[DFT-PBEsol] WTaO4 (space group Cmmm, orthorhombic): density of states within about 0.2 eV of the Fermi level = 0.422 states/eV per atom
[DFT-PBE] PbGeCSi(11-20) surface (space group R3m, rhombohedral), film thickness 5.8 Å: density of states within about 0.2 eV of the Fermi level = 0.554 states/eV per atom
[PBE+D3(BJ)] WPI (space group P63mc, hexagonal), freestanding sheet, 3-layer: density of states within about 0.2 eV of the Fermi level = 0.380 states/eV per atom
[DFT (LDA)] NbTa2C3 (space group Immm, orthorhombic): density of states within about 0.2 eV of the Fermi level = 0.316 states/eV per atom